Calculated properties

With PBE+D3(BJ), we obtain for PbSiN2 in P3m1 ((0001) biaxial strain, ε∥ = +1%, ε⊥ = 0) a mean nearest-neighbor separation of 1.893 Å, a minimum distance from Pb to its nearest neighbors of 2.251 Å and a maximum distance from Pb to its first-shell neighbors of 2.251 Å.
Calculations on Ru7Ir3 in P3m1 (+1.12% shear strain between [11-20] and [1-100]) with GGA-PBEsol yield a mean nearest-neighbor separation of 2.629 Å, a minimum distance from Ru to its nearest neighbors of 2.595 Å and a maximum distance from Ru to its first-shell neighbors of 2.714 Å.